First-principles data

We ran PBE0-D3(BJ)/SMD//B3LYP-D4 with 12 explicit outer waters on the reaction [Zr(OH)4(H2O)2] + HF ⇌ [ZrF(OH)3(H2O)2] + H2O in aqueous solution (remark: not checked against measurements, and ωB97M-V/SMD's mean absolute error on binding constants is 1.8 log units) and found that its log_10 K (25 °C) is 5.4.
When the aqueous conversion of Zr(OH)4(H2O)2, NO3⁻ and H⁺ into Zr(NO3)(OH)3(H2O)2 plus H2O (ligand, in any protonation state: nitrate) is calculated with LC-ωPBE-D3(BJ)/SMD//B3LYP-D4 with no outer waters and a literature proton hydration energy (remark: not checked against measurements, and ωB97M-V/SMD's mean absolute error on binding constants is 8.1 log units), the log_10 K (25 °C) is 6.0.